crystal & space group & functional & result & measured \\
\hline
ScMo(BO3)2 & R-3 & r2SCAN+U & density 4.25 g/cm³; energy above competing phases 0 meV/atom & - \\
rhombohedral LaCuO$_3$ & - & r2SCAN+U & density 7.21 g/cm³; energy above competing phases 14 meV/atom & - \\
WO$_2$ & P2$_1$/c, no. 14 & r2SCAN+U & density 9.97 g/cm³; energy above competing phases 153 meV/atom & density 10.82 g/cm³ (δ, theoretical (X-ray) density) \\
La4AuIn & P4/mmm & DFT-PBEsol & density 8.26 g/cm³; energy above competing phases 39 meV/atom; states at Fermi level 1.44 per eV per atom & - \\